Calculations on VNbWC$_{3}$ (space group No. 107) (+1% uniaxial strain along [100]) with DFT (PBEsol) (remark: without LO-TO splitting) yield a maximum zone-center phonon frequency (no LO-TO splitting) of 750 cm^-1.
Calculations on ordered Mg$_{0.5}$Hg$_{0.5}$S (space group No. 115) with PET-OMAD-S (machine-learned potential) yield a lowest q = 0 optical phonon frequency ν$_{opt}$ (minus sign if imaginary) of 52.40 cm^-1, a direction-averaged lattice contribution to the thermal conductivity at 300 K of 2.344 W/m·K, a κ$_{L}$ perpendicular to c at 300 K of 2.841 W/m·K, a c-axis component of the lattice thermal conductivity tensor at 300 K of 1.349 W/m·K and a mean phonon thermal conductivity κ$_{ph}$ at 300 K, excluding phonon-isotope scattering of 2.371 W/m·K.
With r2SCAN meta-GGA, we obtain for CdSc$_{2}$O (space group No. 160) (on the lattice of MgSc2O) a basal-plane resistivity due to electron-phonon scattering at 300 K of 45.24 μΩ-cm, a c-axis electron-phonon resistivity at 300 K of 199.7 μΩ-cm, an electron-phonon coupling constant λ of 0.614 and a conduction-electron mean free path at 300 K of 3.602 nm.
With PET-MAD-S 1.6 (machine-learned potential), we obtain for Ca$_{2}$PtSe (space group No. 123) (remark: without LO-TO splitting) a maximum zone-center phonon frequency (no LO-TO splitting) of 201 cm^-1.